Relaxed structures from a DFT study of an O vacancy near the interface of Al2SiO5 on GaN(0001)

They can include metastable forms and reference structures, such as a clean host or a free molecule. Learned potentials proposed many of the starting structures, and made any amorphous part.

A periodic cell (Al60Ga150H8N150O151Si30, charge +2), relaxed in HSE06:
549
Lattice="11.037 11.47 0 -11.92 11.47 0 0.5053 -0.5656 23.5528" pbc="T T T"
N -2.467 2.469 0.043
N -10.474 10.105 0.042
N -2.108 10.839 0.029
N -8.32 12.37 0.021
N 3.151 12.379 0.018
N 0.513 1.633 0.074
N 2.732 3.947 0.092
N -3.371 5.503 0.068
N -1.168 7.804 0.071
N 7.236 8.582 0.097
N 0.994 10.113 0.055
N 9.395 10.854 0.107
N 0.013 13.116 0.056
N 2.263 15.392 0.075
N -3.843 17.01 0.077
N -1.635 19.314 0.072
Ga -3.462 12.161 0.449
Ga -4.769 6.811 0.524
Ga -5.58 9.768 0.488
Ga -6.521 12.946 0.455
Ga 4.948 12.93 0.49
Ga 4.076 15.97 0.525
Ga 3.218 18.96 0.511
Ga 1.452 5.287 0.644
Ga -1.582 5.974 0.623
Ga 3.633 7.523 0.55
Ga -2.587 9.026 0.625
Ga 5.841 9.805 0.603
Ga -8.645 10.535 0.593
Ga 2.809 10.539 0.613
Ga 8.036 12.154 0.575
Ga -4.335 15.192 0.555
Ga 7.156 15.187 0.592
Ga -7.383 15.972 0.586
Ga 0.983 16.754 0.611
Ga -2.05 17.471 0.621
Ga -5.228 18.271 0.65
Ga -0.716 2.978 0.719
Ga 0.596 8.31 0.676
Ga -11.794 11.356 0.734
Ga -0.349 11.353 0.704
Ga -9.641 13.649 0.704
Ga 1.788 13.627 0.682
Ga -1.225 14.458 0.656
Ga 0.158 19.772 0.656
Ga -2.979 20.54 0.751
N -3.449 12.139 2.436
N -6.51 12.9 2.442
N -4.751 6.787 2.518
N 3.619 7.55 2.547
N -5.619 9.858 2.468
N -8.708 10.598 2.541
N 8.033 12.138 2.53
N 4.959 12.905 2.465
N -4.316 15.196 2.513
N 7.155 15.19 2.533
N 4.082 15.943 2.502
N 3.188 19.006 2.496
N -0.763 2.964 2.641
N 1.439 5.28 2.592
N -1.642 6.013 2.574
N 0.567 8.317 2.603
N -2.537 9.074 2.571
N 5.844 9.869 2.554
N 2.757 10.606 2.568
N -11.814 11.363 2.646
N -0.351 11.36 2.623
N -9.611 13.648 2.622
N 1.851 13.642 2.604
N -1.227 14.435 2.592
N -7.397 15.953 2.554
N 0.994 16.747 2.558
N -2.092 17.496 2.571
N -5.197 18.264 2.598
N 0.129 19.783 2.583
N -2.97 20.558 2.659
Ga -6.513 6.265 3.135
Ga -7.376 9.317 3.142
Ga -5.199 11.631 3.13
Ga -2.556 2.455 3.196
Ga 2.764 3.985 3.204
Ga -0.321 4.761 3.242
Ga -3.433 5.521 3.171
Ga 4.945 6.275 3.183
Ga 1.887 7.051 3.248
Ga -1.212 7.807 3.212
Ga -4.316 8.567 3.16
Ga 7.155 8.579 3.219
Ga 4.075 9.326 3.197
Ga -10.463 10.096 3.23
Ga 0.999 10.102 3.241
Ga -2.136 10.864 3.19
Ga 9.361 10.881 3.248
Ga 6.269 11.645 3.193
Ga -8.255 12.378 3.183
Ga 3.203 12.382 3.2
Ga 0.086 13.149 3.244
Ga -3.008 13.913 3.158
Ga -6.079 14.678 3.156
Ga 5.389 14.683 3.168
Ga 2.319 15.448 3.17
Ga -0.771 16.222 3.205
Ga -3.873 16.979 3.186
Ga 1.457 18.512 3.213
Ga -1.641 19.271 3.232
Ga 0.552 1.68 3.274
N -2.552 2.457 5.148
N -3.429 5.516 5.133
N -6.524 6.273 5.101
N 4.941 6.282 5.141
N -4.316 8.578 5.122
N -7.395 9.336 5.109
N -2.116 10.875 5.146
N -5.196 11.637 5.097
N 6.274 11.646 5.149
N -8.279 12.39 5.141
N -2.995 13.917 5.115
N -6.085 14.685 5.116
N 5.392 14.687 5.123
N 2.308 15.447 5.133
N -0.772 16.217 5.149
N -3.877 16.982 5.138
N 0.545 1.686 5.21
N 2.745 3.981 5.161
N -0.331 4.755 5.184
N 1.867 7.055 5.193
N -1.213 7.822 5.166
N 7.149 8.587 5.166
N 4.068 9.344 5.16
N -10.486 10.113 5.173
N 0.988 10.111 5.189
N 9.364 10.886 5.183
N 3.192 12.392 5.159
N 0.099 13.152 5.188
N 1.435 18.519 5.156
N -1.655 19.289 5.173
Ga 0.095 -0.098 5.827
Ga 2.321 2.198 5.807
Ga -0.788 2.97 5.8
Ga -3.881 3.732 5.769
Ga 4.514 4.498 5.771
Ga 1.437 5.267 5.809
Ga -1.663 6.037 5.781
Ga -4.767 6.793 5.751
Ga 6.704 6.791 5.767
Ga -7.824 7.554 5.765
Ga 3.639 7.561 5.81
Ga 0.547 8.334 5.832
Ga -2.555 9.088 5.783
Ga 8.918 9.094 5.788
Ga -5.636 9.853 5.757
Ga 5.824 9.86 5.804
Ga -8.711 10.605 5.789
Ga 2.75 10.612 5.831
Ga -0.35 11.369 5.821
Ga -3.438 12.144 5.773
Ga 8.037 12.154 5.807
Ga -6.516 12.907 5.763
Ga 4.947 12.917 5.794
Ga 1.87 13.67 5.804
Ga -1.233 14.432 5.773
Ga -4.32 15.19 5.753
Ga 4.071 15.97 5.76
Ga 0.997 16.728 5.774
Ga -2.105 17.491 5.758
Ga 0.117 19.8 5.797
N -3.884 3.73 7.726
N 4.499 4.505 7.726
N -1.655 6.044 7.731
N -4.774 6.796 7.707
N 6.693 6.795 7.717
N -7.831 7.56 7.716
N -2.55 9.092 7.744
N 8.911 9.101 7.735
N -5.641 9.864 7.715
N -3.429 12.152 7.727
N -6.53 12.918 7.716
N 4.933 12.928 7.743
N -1.227 14.437 7.728
N -4.322 15.192 7.708
N 4.061 15.974 7.716
N 0.993 16.741 7.726
N -2.104 17.495 7.695
N 0.111 19.825 7.743
N 0.071 -0.092 7.787
N 2.305 2.197 7.777
N -0.788 2.975 7.754
N 1.435 5.277 7.759
N 3.634 7.565 7.758
N 0.554 8.356 7.793
N 5.816 9.87 7.76
N -8.729 10.611 7.753
N 2.738 10.615 7.802
N -0.352 11.373 7.789
N 8.041 12.158 7.759
N 1.861 13.673 7.778
Ga -3.434 5.53 8.31
Ga -5.198 11.651 8.343
Ga -6.099 14.708 8.342
Ga -0.777 16.225 8.325
Ga -3.883 16.995 8.288
Ga 1.439 18.537 8.341
Ga -1.672 19.29 8.307
Ga 0.523 1.693 8.389
Ga -2.552 2.471 8.386
Ga 2.747 3.997 8.387
Ga -0.333 4.763 8.356
Ga -6.532 6.275 8.377
Ga 4.935 6.279 8.398
Ga 1.877 7.066 8.406
Ga -1.215 7.83 8.388
Ga -4.323 8.578 8.357
Ga 7.145 8.576 8.361
Ga -7.395 9.33 8.382
Ga 4.061 9.33 8.442
Ga -10.498 10.139 8.413
Ga -2.129 10.871 8.409
Ga 9.334 10.866 8.425
Ga 6.264 11.665 8.369
Ga -8.276 12.386 8.381
Ga 3.19 12.393 8.423
Ga 0.081 13.162 8.39
Ga -2.988 13.934 8.361
Ga 5.377 14.714 8.37
Ga 2.31 15.471 8.38
Ga 0.979 10.133 8.485
N -3.417 5.54 10.241
N -3.874 17.009 10.216
N -1.666 19.28 10.225
N -0.319 4.763 10.31
N 1.878 7.073 10.349
N -1.19 7.824 10.345
N -4.334 8.569 10.302
N 7.132 8.563 10.303
N -7.393 9.32 10.334
N -5.202 11.682 10.283
N 6.253 11.698 10.303
N -2.976 13.959 10.333
N -6.111 14.729 10.292
N 5.366 14.731 10.325
N -0.768 16.234 10.278
N 4.492 17.725 10.341
N 1.425 18.564 10.279
N 0.507 1.69 10.365
N -2.537 2.488 10.357
N 2.727 3.992 10.362
N 4.921 6.26 10.362
N 4.063 9.308 10.402
N -10.524 10.185 10.408
N -2.162 10.882 10.378
N 9.284 10.862 10.415
N -8.276 12.38 10.357
N 3.185 12.394 10.399
N 0.061 13.168 10.366
N 2.291 15.486 10.359
N 0.966 10.17 10.515
Ga -4.33 15.258 10.834
Ga -2.116 17.517 10.799
Ga 0.071 19.819 10.84
Ga 2.296 2.187 10.88
Ga -3.89 3.79 10.877
Ga 1.43 5.307 10.945
Ga -1.664 6.039 10.855
Ga -4.767 6.779 10.886
Ga 6.704 6.774 10.881
Ga -5.628 9.878 10.925
Ga 5.842 9.879 10.907
Ga -6.512 12.934 10.907
Ga 1.839 13.687 10.908
Ga 0.978 16.801 10.885
Ga -0.778 3.009 10.955
Ga 4.491 4.5 11.012
Ga -7.849 7.549 11.013
Ga 0.566 8.331 11.006
Ga 8.9 9.009 10.996
Ga -2.578 9.056 11.014
Ga -8.698 10.579 11.009
Ga 11.026 11.401 11.025
Ga -3.469 12.182 10.962
Ga 7.978 12.193 10.997
Ga 4.946 12.942 10.969
Ga -1.222 14.487 10.953
Ga 4.052 15.974 11.039
Ga 3.63 7.529 11.122
Ga 2.802 10.601 11.126
Ga -0.443 11.417 11.062
H -2.475 8.956 12.539
H -2.856 20.111 12.488
O 6.092 10.251 12.636
O -2.174 17.153 12.646
O -3.932 3.832 12.728
O -1.695 5.659 12.704
O -4.631 6.423 12.678
O -5.427 10.24 12.668
O -4.345 15.283 12.691
O -5.086 17.889 12.679
O -0.045 19.841 12.655
O 2.284 1.974 12.763
O 1.189 5.5 12.843
O -8.385 10.327 12.811
O -6.443 13.28 12.778
O 4.987 13.264 12.843
O 1.779 13.569 12.778
O 0.715 17.038 12.769
O 3.084 18.667 12.79
O -0.439 0.403 12.897
O -0.327 3.169 12.859
O 4.147 4.152 12.876
O 3.543 7.12 12.912
O 0.925 8.226 12.855
O 3.256 10.462 12.911
O -0.85 11.849 12.943
O -3.574 12.499 12.858
O 7.842 12.579 12.893
O -0.803 14.675 12.867
O 3.742 15.586 12.935
Al -0.315 4.844 13.448
Al -4.79 13.716 13.397
Al -0.785 16.373 13.39
Al 0.618 1.772 13.471
Al -3.292 5.432 13.514
Al 0.149 13.282 13.53
Al 6.611 13.767 13.494
Al -3.749 16.891 13.474
Al -8.019 13.682 13.586
Al 3.401 13.699 13.657
Al 1.802 18.083 13.725
Al 2.1 6.736 13.788
Al -2.435 11.617 13.949
Al 9.044 11.729 13.911
O 8.276 10.073 14.045
Si 6.56 10.067 14.119
Si -5.078 10.027 14.195
Si 0.04 20.265 14.156
Al -5.125 7.033 14.286
Al 6.344 7.039 14.288
Si 0.482 8.843 14.299
O -3.393 10.085 14.321
Si -8.807 10.71 14.278
Si 4.229 4.78 14.392
O -10.408 10.299 14.362
Si 2.868 10.799 14.416
Si 3.867 16.159 14.466
O -3.363 7.018 14.64
O -1.066 8.878 14.557
O 1.337 10.199 14.592
O -8.191 12.2 14.627
O -3.804 18.493 14.633
O -5.587 8.601 14.712
O 6.062 8.662 14.721
O 2.983 12.366 14.702
O 5.524 5.59 14.812
O 5.126 17.04 14.824
O -2.738 4.464 14.891
Al 8.834 8.582 14.95
O -3.189 15.983 14.881
O 2.467 16.929 14.914
O 0.949 19.122 14.92
O -1.298 19.836 15.017
O 0.871 1.69 15.134
O 2.943 5.566 15.076
Al -2.69 8.587 15.102
O -4.797 13.842 15.078
O -7.925 14.727 15.079
O -0.753 16.872 15.139
O -0.244 5.193 15.223
O 1.081 7.546 15.165
O -5.59 11.165 15.187
O 6.169 11.208 15.163
O 0.311 13.222 15.216
O 6.446 14.092 15.16
O 3.607 14.716 15.24
O -2.151 12.275 15.505
O 9.243 12.346 15.48
O -8.23 10.137 15.743
O 3.646 10.248 15.822
Si -1.654 4.72 15.967
Si -2.132 16.366 15.956
Al -6.964 11.519 16.102
Al -0.496 18.493 16.181
Al 0.249 12.005 16.402
Al 1.035 0.767 16.514
Al 0.074 6.73 16.531
O 8.742 9.365 16.459
Al 5.236 11.041 16.618
Si -5.258 13.944 16.566
Si 5.956 13.919 16.636
O -0.09 10.353 16.694
O -1.735 14.958 16.74
Al 2.165 16.604 16.68
O -1.314 3.342 16.799
O -2.868 8.752 16.798
O 4.746 12.832 16.776
O -6.721 13.187 16.777
Al -8.417 14.034 16.772
O 1.89 3.524 16.892
Al 2.864 5.164 16.932
O -10.819 10.522 16.87
Al -2.439 13.211 16.888
Al 2.932 13.614 16.863
O 1.425 15.004 16.899
O -2.21 17.736 16.877
O -1.686 6.025 16.956
Al 8.961 13.019 17.004
O 1.918 12.087 17.139
O -9.209 12.4 17.154
O -5.249 15.394 17.211
O 0.932 17.765 17.152
O 3.693 17.153 17.286
O 1.482 6.139 17.42
Al -8.894 10.552 17.387
Al 2.778 10.566 17.392
O 5.493 15.252 17.445
O -4.158 13.058 17.486
O 7.216 13.278 17.529
Al 0.342 3.218 17.578
Al -0.128 14.649 17.62
O 4.054 4.016 17.718
O -4.596 6.235 17.665
O 3.876 6.729 17.684
O -0.05 1.423 17.813
O 6.715 6.835 17.754
O -0.29 7.949 17.75
O 6.559 10.172 17.765
O -0.772 12.851 17.81
O -0.55 19.555 17.809
Si 0.231 9.426 17.947
Si 8.177 9.805 17.852
O -7.237 10.866 17.923
Si 5.146 16.824 17.896
O 1.929 9.121 17.965
Si -3.344 9.332 18.206
O -4.928 9.53 18.243
O 4.263 10.79 18.234
O 8.842 11.355 18.234
Al -3.482 18.273 18.235
Si -0.144 21.083 18.155
Al -2.961 6.454 18.258
Al 2.322 7.384 18.413
O -9.547 9.22 18.442
Si 5.31 6.96 18.532
O 3.165 14.157 18.504
Al 1.076 18.881 18.487
O -2.632 10.775 18.589
Al -6.311 15.634 18.571
O 8.482 8.522 18.803
O -0.549 15.578 19.028
O -0.006 4 19.076
Al -6.012 10.483 19.091
O -2.044 2.276 19.203
O -2.552 4.994 19.209
O -3.054 8.001 19.201
O -0.056 10.298 19.249
Al -1.229 11.55 19.232
O -2.738 14.094 19.214
O -2.995 16.838 19.202
O 5.007 8.352 19.306
Al 5.492 10.083 19.26
Al 10.206 11.95 19.251
O -0.844 21.917 19.267
Al 7.282 13.075 19.411
Al -4.341 13.305 19.36
Al 4.396 14.802 19.419
O 5.375 5.641 19.538
O 4.814 16.557 19.503
Si -1.531 3.863 19.586
O -5.713 14.35 19.604
Si -2.092 15.575 19.556
O 5.878 13.991 19.839
O 2.091 7.003 20.03
O 6.76 11.491 20.044
O -4.981 11.697 19.991
O 1.566 18.318 19.954
O -6.207 9.928 20.861
O -1.252 12.389 20.871
O -0.705 0.917 21.016
O -5.191 7.448 21.123
O 5.365 10.037 21.124
O -1.196 3.664 21.212
Al -3.509 8.034 21.17
O -3.522 9.805 21.181
O 4.177 14.58 21.241
O -1.76 15.255 21.187
O 1.526 2.521 21.326
O 2.392 4.705 21.293
Al -5.816 5.783 21.328
O -2.026 7.128 21.34
O -10.056 11.041 21.303
O 7.523 13.519 21.328
O -4.164 13.564 21.255
O 0.955 14.046 21.334
O 1.809 16.225 21.327
O -2.562 18.755 21.319
O 6.334 7.506 21.387
O -8.604 8.823 21.383
O 2.932 9.067 21.367
O 8.073 9.795 21.421
Si -4.8 10.722 21.398
O 1.314 11.098 21.365
O -7.254 14.036 21.404
Si 1.981 17.854 21.45
O 3.613 18.101 21.366
O -0.235 20.112 21.423
O -4.586 4.522 21.454
Al 5.637 5.895 21.532
O 0.413 5.998 21.497
Si 2.388 6.347 21.479
O 4.029 6.695 21.512
O 0.239 8.617 21.468
Si 6.798 10.738 21.544
Si -5.643 14.43 21.497
Si 6.05 14.443 21.525
O -5.246 15.984 21.491
O -0.223 17.497 21.453
Al 0.571 4.179 21.61
Al -6.859 8.372 21.588
Al 4.596 8.446 21.555
Al -2.431 13.618 21.576
Al 0.002 15.719 21.599
Al 0.376 12.457 21.744
Al 0.95 0.94 21.773
Al -1.848 2.089 21.783
Al 3.13 3.195 21.801
Al 7.913 8.097 21.77
Si -9.954 9.53 21.834
Si 1.517 9.581 21.835
Al 2.547 14.734 21.806
Si -0.553 7.258 21.88
Si -1.08 18.784 21.874
H -2.908 4.952 22.601
H -1.578 10.203 22.565
H 9.88 10.22 22.643
H -7.89 11.817 22.558
H 3.577 11.753 22.556
H -3.391 16.468 22.611
N -4.768 11.092 23.147
N 6.769 11.116 23.289
N 5.903 14.118 23.326
N 1.89 17.983 23.337
N 2.327 6.504 23.384
N -3.747 7.987 23.427
N -2.446 13.39 23.437
N -5.57 14.147 23.389
N 5.035 17.147 23.429
N 0.248 4.131 23.525
N 5.474 5.708 23.544
N -6.835 8.714 23.469
N 4.628 8.733 23.518
N -0.239 15.634 23.519
